Formula, Symmetry, System, Method, Result, observed
TiGeO4, Cmmm, -, "an optimally tuned hybrid (PBE-based, with a spin-orbit correction)", "calculated Eg,dir − Eg,fund (OT hybrid functional) 0.00 eV", -
La2CuAg, Amm2, -, "r2SCAN, with independent particles", extinction coefficient k of the film at 193 nm 1.63; film n at 193 nm 1.34, -
La2MgMoO6, P-1, -, r2SCAN+U, largest local moment 1.07 μ_B; saturation magnetisation μ_0M_s 0.00 T; min(E_non-FM) − EFM -6 meV per magnetic atom, -
LiGaPo2, I-42d, -, r2SCAN+rVV10, magnetization M 0.00 Bohr magnetons per atom, -
Hf2TaMn3, P6_3/mmc, -, PBEsol, magnetization M 0.00 Bohr magnetons per atom, -
MgZr3Pd12, P4/mmm, -, r²SCAN, G 79 GPa; E 205 GPa, -
B-phase VO2, -, -, r²SCAN, crystallographic density Dx 4.07 g/cm^3; formation energy with respect to competing phases -12 meV/atom; atomization energy per atom 6.09 eV atom⁻¹, "density = 4.05 g/cm³ (VO2(B)); VO2 (monoclinic, P21/c): cohesive energy = 5.9241 eV per atom (0 K)"
Zr2CuSb3, P-4m2, compare: mixture, PBEsol, DFT energy gap at the PBEsol level 0.00 eV, -